{"compound": "CuAlSnS4", "space_group": "I-4", "system": "on the lattice of CuAlSnSe4", "method": "hybrid DFT (HSE06)", "mean nearest-neighbour distance [angstrom]": 2.349, "average of the 3 shortest interatomic distances from the S site [angstrom]": 2.401}